Calculated properties

amorphous HfO2 with a surface OH density of 6.7 nm⁻², surface O atom (bonded to Hf, and to Al of the adsorbate; 1.3 Å below the adsorbate-free surface's top heavy atom) beside the adsorbed product of the step O-H* + AlCl3 → O-AlCl2* + HCl, coverage 0.84 per nm² by r²SCAN on r²SCAN+rVV10 geometries (remark: one small patch, and a learned potential made the glass; the product may have lower forms) → ground-state partial charge on O from Bader analysis -1.43 e, Bader charge on core-ionised O, counting the hole's positive charge -0.82 e
hydroxylated β-Ga2O3(010) surface with 5.8 terminal and 5.8 bridging OH groups per nm², surface O atom (bonded to 2 Ga, and to Al of the adsorbate; 1.8 Å below the adsorbate-free surface's top heavy atom) beside the adsorbed product of the step O-H* + AlMe3 → O-AlMe2* + CH4, coverage 0.73 per nm² by r²SCAN on r²SCAN+rVV10 geometries (remark: the product may have lower forms) → ground-state partial charge on O from Bader analysis -1.39 e, Bader charge on core-ionised O, counting the hole's positive charge -0.82 e